DFT results

hexagonal WC (P-6m2), unsupported (0001) film with a thickness of 0.71 nm, made, conduction along [1-100] at 300 K, ordered array of 6.8 chlorine adatoms per nm² on the upper face of 5 atomic layers ending in tungsten on both sides | RPBE on rescaled r2SCAN geometries (remark: not checked against measurements; the adsorbed atoms are so close that they probably repel and overlap) | ballistic conductance per width (Fermi level shifted by -0.2 eV) 4.32 G₀/nm | ballistic conductance per width (Fermi level shifted by -0.1 eV) 4.65 G₀/nm | ballistic conductance per width (Fermi level shifted by +0.1 eV) 5.14 G₀/nm | ballistic conductance per width (Fermi level shifted by +0.2 eV) 5.03 G₀/nm
cubic OsSi (Pm-3m), unsupported (100) film with a thickness of 1.03 nm, made, 7 atomic planes, both outermost planes Si, [011] transport at 300 K | r2SCAN meta-GGA (remark: not checked against measurements; magnetic here, unlike the bulk, perhaps spuriously; functionals differ widely on its moments) | ballistic conductance per width 7.39 G₀/nm | ballistic conductance per cross-sectional area 0.556 ×10¹⁵ S/m² | ratio to the bulk's ballistic conductance per area 1.22 | ratio to the bulk's conductivity (at the same constant relaxation time) 0.602 | share of the ballistic conductance in the majority spin channel 47 %